Simulation summary

Ga4PAsBiSb (space group Pm)
functional: HSE06
remark: doubtful: it includes the strain energy of another functional's geometry
formation energy per atom: -0.2 eV atom⁻¹

Zn2SnSiBi4 (space group I-4)
functional: HSE06
remark: doubtful: it includes the strain energy of another functional's geometry
formation energy per atom: 0.1 eV atom⁻¹

Fr2CuCl5 (space group P4/mmm)
functional: mBEEF
formation energy per atom: -1.4 eV atom⁻¹

Ta3W2Al6 (space group Cmmm)
functional: optB88-vdW
remark: doubtful: it includes the strain energy of another functional's geometry
formation energy per atom: -0.1 eV atom⁻¹

NbTaGe (space group P4/nmm)
functional: PET-OMat-S (machine-learned potential)
formation energy per atom: -0.3 eV atom⁻¹

Ca5In (space group C2/m)
functional: r²SCAN
formation energy per atom: -0.2 eV atom⁻¹

VHfS2Se2 (space group P-3m1)
functional: r²SCAN
remark: doubtful: it includes the strain energy of another functional's geometry
formation energy per atom: -1.3 eV atom⁻¹

Hf3Se2Te4 (space group P-3m1)
functional: LDA
formation energy per atom: -1.0 eV atom⁻¹

Co2AgCu (space group P4mm)
functional: PET-OMat-S (machine-learned potential)
formation energy per atom: 0.2 eV atom⁻¹

C4H10Br2AuN10 (space group P-1)
functional: HSE06+D3(BJ)
formation energy per atom: 0.0 eV atom⁻¹

RbIn2TlSe4 (space group P-6m2)
functional: PET-OMAD-S (machine-learned potential)
formation energy per atom: -0.7 eV atom⁻¹

Cs2FeSe2 (space group Ibam)
functional: PET-OMat-S (machine-learned potential)
formation energy per atom: -0.8 eV atom⁻¹